First-principles data

Compound  Space group  Case  Method  Remark  Result
Na2PtC2  P-3m1  (11-20) surface, ending in Na2PtC2 over Na2PtC2, from the bulk band edges  HSE06  -  ionization energy 4.46 eV
CuGeAsS  R3m  Cu-on-Ge antisite  r2SCAN with HSE06 band edges  further charges may be stable  transition level above valence band (0/-1) 0.07 eV; transition level below conduction band (0/-1) 0.32 eV; transition level above valence band (-1/-2) 0.20 eV; transition level below conduction band (-1/-2) 0.19 eV
Zn$_2$GeSiN$_4$  P2$_1$  Co substituting for Zn, site 2a at 0.08 0 0.37, in equilibrium with the phases into which the crystal would decompose  r2SCAN with HSE06 band edges  -  formation energy with Fermi level in mid gap 1.71 eV
Hf3SnO8  P2  Cl on O's site, site 2e at 0.23 0.92 0.33, in the growth that favours it most  r2SCAN with HSE06 band edges  further charges may be stable  formation energy with Fermi level in mid gap 1.67 eV